Relaxed structures from a DFT study of Mo on In's site next to interstitial O in In2O3 (Ia-3)

They can include metastable forms, forms that only their symmetry keeps from distorting, and reference structures, such as a clean host or a free molecule. Many lattices were held, and may come from another functional. Learned potentials proposed many of the starting structures, and made any amorphous part.

A supercell with the defect (31 In, 1 Mo and 49 O atoms, charge +1), relaxed in r2SCAN:
81
Lattice="0 10.157 0 0 0 -10.157 -10.157 0 0" pbc="T T T"
In -2.523 2.206 -10.146
In -7.543 7.942 -10.072
O -6.493 1.461 -9.171
O -3.718 3.748 -9.176
O -8.848 6.31 -9.203
O -1.419 8.844 -9.198
O -4.082 6.527 -8.864
O -0.884 1.482 -8.836
O -5.943 8.983 -8.834
O -3.68 0.999 -8.737
O -9.042 3.851 -8.71
O -1.39 6.058 -8.742
O -8.787 9.13 -8.724
O -6.498 4.156 -8.559
O -6.778 6.701 -8.246
In -0.044 7.614 -7.982
In -5.039 2.497 -7.916
Mo -7.769 5.291 -7.747
In -7.266 0.014 -7.618
In -2.151 0.028 -7.619
In -2.92 5.092 -7.609
In -5.018 7.734 -7.391
In -10.118 2.57 -7.273
O -9.117 6.416 -6.567
O -8.8 0.956 -6.508
O -1.362 4.118 -6.517
O -3.699 9.22 -6.506
O -6.036 1.386 -6.398
O -4.119 3.651 -6.396
O -0.955 8.706 -6.419
O -6.795 5.475 -6.179
O -1.394 1.346 -6.058
O -8.715 3.742 -6.129
O -3.814 6.436 -6.077
O -6.476 8.692 -6.074
In -7.618 2.211 -5.083
In -2.527 2.861 -5.076
In -10.133 5.047 -5.122
In -2.558 7.948 -5.096
In -10.146 10.149 -5.085
In -5.084 10.123 -5.065
In -5.061 5.027 -4.99
In -7.622 7.245 -5.044
O -1.424 6.402 -4.178
O -3.653 1.326 -4.114
O -8.73 8.796 -4.126
O -6.511 3.687 -4.007
O -4.104 8.715 -3.752
O -6.422 0.933 -3.655
O -9.179 1.41 -3.743
O -0.954 3.649 -3.749
O -8.835 6.026 -3.679
O -6.048 6.489 -3.728
O -1.333 9.175 -3.668
O -3.724 4.072 -3.627
In -5.094 2.512 -2.861
In 0 7.616 -2.892
In -2.185 5.086 -2.573
In -2.861 10.156 -2.559
In -7.298 5.075 -2.517
In -7.959 10.125 -2.537
In -0.007 2.513 -2.214
In -5.081 7.636 -2.2
O -3.735 6.061 -1.465
O -1.332 0.961 -1.42
O -4.079 1.46 -1.351
O -8.845 4.091 -1.407
O -0.977 6.498 -1.37
O -6.411 9.184 -1.415
O -6.055 3.663 -1.26
O -9.161 8.69 -1.327
O -8.728 1.325 -0.965
O -1.447 3.731 -0.975
O -6.513 6.411 -0.969
O -3.641 8.845 -0.993
In -5.061 0.092 -0.057
In -7.652 2.882 -0.015
In -0.08 5.048 -0.01
In -5.05 5.112 -0.027
In -2.532 7.304 -0.042
In -10.131 10.134 -0.014

A supercell with the defect (31 In, 1 Mo and 49 O atoms, charge +1), relaxed in HSE06:
81
Lattice="0 10.157 0 0 0 -10.157 -10.157 0 0" pbc="T T T"
In -2.522 2.212 -10.144
In -7.547 7.945 -10.084
O -6.485 1.468 -9.167
O -3.731 3.754 -9.17
O -8.849 6.323 -9.197
O -1.412 8.849 -9.193
O -4.078 6.533 -8.871
O -0.881 1.488 -8.834
O -5.946 8.982 -8.838
O -3.672 1.008 -8.737
O -9.038 3.868 -8.702
O -1.393 6.066 -8.746
O -8.783 9.131 -8.732
O -6.517 4.155 -8.546
O -6.775 6.685 -8.253
In -0.041 7.615 -7.982
In -5.039 2.494 -7.912
Mo -7.754 5.304 -7.753
In -7.264 0.012 -7.62
In -2.146 0.03 -7.618
In -2.92 5.093 -7.612
In -5.006 7.744 -7.4
In -10.116 2.571 -7.267
O -9.115 6.402 -6.575
O -8.796 0.948 -6.507
O -1.372 4.112 -6.516
O -3.693 9.218 -6.506
O -6.039 1.373 -6.398
O -4.117 3.648 -6.395
O -0.958 8.701 -6.42
O -6.818 5.459 -6.186
O -1.389 1.341 -6.06
O -8.744 3.713 -6.094
O -3.822 6.433 -6.087
O -6.466 8.675 -6.08
In -7.621 2.203 -5.077
In -2.528 2.858 -5.076
In -10.136 5.039 -5.121
In -2.557 7.945 -5.097
In -10.142 10.142 -5.087
In -5.081 10.121 -5.063
In -5.065 5.022 -4.994
In -7.626 7.242 -5.044
O -1.425 6.399 -4.178
O -3.651 1.326 -4.105
O -8.728 8.792 -4.121
O -6.509 3.684 -4.006
O -4.097 8.715 -3.755
O -6.417 0.935 -3.655
O -9.177 1.398 -3.736
O -0.966 3.646 -3.743
O -8.838 6.031 -3.682
O -6.055 6.483 -3.734
O -1.331 9.168 -3.671
O -3.729 4.072 -3.628
In -5.093 2.515 -2.859
In -0.001 7.616 -2.892
In -2.854 0.001 -2.56
In -2.187 5.086 -2.574
In -7.302 5.072 -2.519
In -7.956 10.126 -2.536
In -0.007 2.514 -2.214
In -5.082 7.638 -2.208
O -3.734 6.074 -1.471
O -1.331 0.971 -1.417
O -8.848 4.088 -1.404
O -0.984 6.499 -1.373
O -6.406 9.181 -1.416
O -4.078 1.465 -1.346
O -6.064 3.672 -1.256
O -9.158 8.697 -1.331
O -8.726 1.329 -0.967
O -1.447 3.739 -0.972
O -6.512 6.414 -0.978
O -3.637 8.849 -1.002
In -5.056 0.092 -0.056
In -7.654 2.884 -0.011
In -5.04 5.12 -0.042
In -0.077 5.056 -0.007
In -2.529 7.312 -0.043
In -10.128 10.141 -0.013

A supercell with the defect (31 In, 1 Mo and 49 O atoms, charge +1), relaxed in PBEsol:
81
Lattice="0 10.157 0 0 0 -10.157 -10.157 0 0" pbc="T T T"
In -2.52 2.205 -10.145
In -7.539 7.938 -10.061
O -6.493 1.462 -9.169
O -3.718 3.747 -9.173
O -8.843 6.296 -9.192
O -1.417 8.84 -9.195
O -4.085 6.523 -8.861
O -0.885 1.475 -8.837
O -5.943 8.986 -8.83
O -3.68 1.002 -8.738
O -9.044 3.848 -8.713
O -1.39 6.061 -8.745
O -8.789 9.13 -8.722
O -6.5 4.155 -8.56
O -6.788 6.711 -8.232
In -0.042 7.613 -7.979
In -5.039 2.5 -7.918
Mo -7.773 5.279 -7.741
In -7.266 0.016 -7.616
In -2.151 0.027 -7.619
In -2.92 5.094 -7.608
In -5.026 7.728 -7.385
In -10.119 2.569 -7.278
O -9.118 6.418 -6.562
O -8.8 0.965 -6.505
O -1.36 4.114 -6.517
O -3.702 9.218 -6.505
O -6.038 1.388 -6.399
O -4.114 3.655 -6.396
O -0.959 8.711 -6.419
O -8.702 3.758 -6.158
O -6.796 5.469 -6.176
O -1.389 1.348 -6.062
O -3.813 6.436 -6.077
O -6.477 8.697 -6.072
In -7.618 2.214 -5.087
In -2.526 2.862 -5.077
In -10.131 5.049 -5.126
In -2.558 7.95 -5.096
In -10.145 10.149 -5.085
In -5.085 10.124 -5.065
In -5.059 5.029 -4.989
In -7.624 7.243 -5.048
O -1.42 6.404 -4.179
O -3.655 1.328 -4.112
O -8.733 8.796 -4.121
O -6.511 3.689 -4.012
O -0.953 3.653 -3.752
O -6.423 0.937 -3.658
O -9.174 1.41 -3.745
O -8.835 6.026 -3.681
O -6.052 6.488 -3.727
O -4.101 8.717 -3.75
O -1.333 9.172 -3.671
O -3.724 4.069 -3.627
In -5.096 2.512 -2.863
In 0 7.616 -2.892
In -2.184 5.089 -2.576
In -2.862 10.156 -2.559
In -7.298 5.075 -2.517
In -7.958 10.123 -2.536
In -0.008 2.511 -2.216
In -5.083 7.637 -2.199
O -3.735 6.064 -1.464
O -1.333 0.961 -1.418
O -4.075 1.462 -1.351
O -8.847 4.089 -1.408
O -0.98 6.495 -1.37
O -6.411 9.181 -1.408
O -6.061 3.665 -1.263
O -9.153 8.685 -1.323
O -8.731 1.324 -0.971
O -1.448 3.73 -0.983
O -6.511 6.411 -0.969
O -3.643 8.845 -0.994
In -5.06 0.094 -0.057
In -7.655 2.882 -0.017
In -0.081 5.045 -0.011
In -5.049 5.109 -0.029
In -2.534 7.303 -0.04
In -10.129 10.13 -0.015

A supercell with the defect (31 In, 1 Mo and 49 O atoms, charge +1), relaxed in RPBE:
81
Lattice="0 10.157 0 0 0 -10.157 -10.157 0 0" pbc="T T T"
In -2.519 2.202 -10.143
In -7.543 7.942 -10.063
O -6.503 1.456 -9.171
O -3.706 3.749 -9.175
O -8.839 6.292 -9.206
O -1.429 8.844 -9.2
O -4.089 6.531 -8.863
O -0.876 1.485 -8.85
O -5.934 8.979 -8.837
O -3.684 0.995 -8.73
O -9.052 3.832 -8.722
O -1.389 6.054 -8.733
O -8.796 9.137 -8.711
O -6.491 4.149 -8.551
O -6.789 6.712 -8.224
In -0.042 7.61 -7.982
In -5.036 2.498 -7.916
Mo -7.771 5.271 -7.738
In -7.263 0.017 -7.617
In -2.148 0.025 -7.621
In -2.923 5.094 -7.604
In -5.021 7.73 -7.376
In -10.119 2.568 -7.281
O -9.119 6.432 -6.553
O -8.805 0.963 -6.518
O -1.354 4.116 -6.531
O -3.703 9.228 -6.51
O -6.034 1.401 -6.391
O -4.119 3.649 -6.386
O -0.952 8.698 -6.414
O -8.687 3.768 -6.168
O -6.78 5.462 -6.175
O -1.398 1.343 -6.06
O -3.803 6.436 -6.068
O -6.485 8.708 -6.067
In -7.617 2.22 -5.09
In -2.525 2.862 -5.076
In -10.13 5.051 -5.132
In -7.625 7.244 -5.051
In -2.556 7.952 -5.096
In -10.144 10.15 -5.088
In -5.087 10.124 -5.062
In -5.05 5.035 -4.975
O -1.431 6.397 -4.187
O -3.646 1.322 -4.118
O -8.721 8.803 -4.128
O -6.522 3.696 -4.009
O -9.177 1.423 -3.756
O -0.945 3.644 -3.763
O -4.104 8.706 -3.753
O -8.842 6.022 -3.672
O -6.05 6.503 -3.729
O -1.325 9.177 -3.661
O -6.419 0.934 -3.647
O -3.726 4.068 -3.608
In -5.099 2.511 -2.862
In 0.001 7.614 -2.894
In -2.18 5.092 -2.577
In -2.862 10.156 -2.561
In -7.302 5.078 -2.514
In -7.96 10.122 -2.539
In -0.01 2.509 -2.219
In -5.085 7.639 -2.193
O -3.742 6.059 -1.475
O -1.325 0.954 -1.429
O -8.858 4.091 -1.421
O -0.976 6.505 -1.364
O -6.409 9.188 -1.418
O -4.073 1.476 -1.348
O -6.058 3.651 -1.255
O -9.154 8.668 -1.318
O -8.72 1.314 -0.971
O -1.464 3.733 -0.985
O -6.524 6.405 -0.964
O -3.635 8.853 -0.988
In -5.064 0.101 -0.063
In -7.663 2.88 -0.018
In -0.09 5.038 -0.008
In -5.05 5.105 -0.029
In -2.537 7.301 -0.041
In -10.129 10.125 -0.017
